DFT results

| formula | space group | theory | mean imaginary part of the interband dielectric function from 800 to 2500 nm |
|---|---|---|---|
| Hf2GeP | P63/mmc | r2SCAN meta-GGA | 14 |